formula & case & theory & remark & result \\
\hline
subsurface interstitial O under the Ru(10-11) surface & the most weakly bound atom of an adsorbed layer of 15.1 O atoms/nm² (10 per cell), with the others left on the surface, most stable site up to 2.15 Å deep & rev-vdW-DF2 & - & perpendicular height of oxygen measured from the outermost atoms of the clean surface -0.97 Å; minimum O–Ru interatomic distance 1.92 Å; minimum separation between this O and the remaining O adatoms 2.40 Å; atoms-in-molecules (AIM) charge of oxygen -0.95 e \\
atomic O on the Si-terminated C49-TiSi2(021) surface & axes a < c < b, 1.2 O atoms/nm², most stable site & rev-vdW-DF2 & the real surface would probably be partly covered by its own adatoms & perpendicular height of oxygen measured from the outermost atoms of the clean surface 0.35 Å; minimum O–Si interatomic distance 1.71 Å; minimum O–Ti interatomic distance 2.11 Å; atoms-in-molecules (AIM) charge of oxygen -1.40 e \\
Si-terminated PtSi(011) with O at the transition state for inward diffusion & axis setting b < a < c, 1.3 O atoms nm⁻², between the lowest minima in the 0–2.37 Å and 2.37–4.73 Å depth windows & rev-vdW-DF2 & - & perpendicular height of oxygen measured from the outermost atoms of the clean surface -4.39 Å; minimum O–Si interatomic distance 1.72 Å; atoms-in-molecules (AIM) charge of oxygen -1.58 e \\
atomic oxygen occupying a subsurface interstice of the stepped Ir(211) facet & weakest-bound of 11 O_ads per cell (15.1 nm⁻²) taken to its lowest-energy site with depth between 2.15 and 4.3 Å, the rest remaining O_ads & rev-vdW-DF2 & - & perpendicular height of oxygen measured from the outermost atoms of the clean surface -3.57 Å; minimum O–Ir interatomic distance 1.97 Å; minimum separation between this O and the remaining O adatoms 4.45 Å; atoms-in-molecules (AIM) charge of oxygen -0.84 e \\